{"compound": "amorphous InGaZnO4 surface with 6.9 OH groups per nm²", "system": "band of the O-H stretch of OH bonded to two Zn (one mode per cell) at the reacting site before the step O-H* + O-ZnEt* → (O)2Zn* + C2H6 (earlier: ZnEt2 binds at O-H and loses Et as C2H6), 1.2 nm² surface cell", "method": "r2SCAN+rVV10", "remark": "not checked against measurements; one small patch, and a learned potential made the glass", "infrared intensity (per cell, field normal to the surface) [km/mol]": 11}
{"compound": "product complex of the gas-phase silylation Ni(tmeda)Cl2 + SiH4 → Ni(tmeda)(SiH3)Cl + HCl", "system": "triplet; tmeda: tetramethylethylenediamine", "method": "ωB97M-V//ωB97X-D3(BJ)", "remark": "not checked against measurements", "enthalpy at 298 K relative to the separated reactants [kJ/mol]": 109.4}
{"compound": "HCOOH* → COOH* + H* on Cp-precovered Mo(321) (2.4 Cp/nm²)", "system": "supercell area of 1.67 nm²", "method": "r2SCAN+rVV10//rev-vdW-DF2", "remark": "the same calculation in rev-vdW-DF2 missed its lab check on clean surfaces' barriers; the layer has a lower arrangement that the search missed; the barrier may be far too high, as the path may not begin at the reactant's lowest pose; the clean surface's cell may differ in width", "energy of the transition state less that on the clean surface, both relative to the gas [eV]": 0.47}
{"compound": "CH3CCH2N(CH3)CH3* → N(CH3)2* + CH3CCH2* on Al-terminated NiAl(100)", "method": "harmonic transition-state theory on r2SCAN+rVV10//rev-vdW-DF2", "remark": "the same calculation in rev-vdW-DF2 missed its lab check on barriers", "log10 of the forward rate constant in s⁻¹ (200 °C)": 7.6, "log10 of the forward rate constant in s⁻¹ (300 °C)": 9.0, "log10 of the forward rate constant in s⁻¹ (400 °C)": 10.0, "log10 of the backward rate constant in s⁻¹ (300 °C, per site at unit coverages)": 0.2}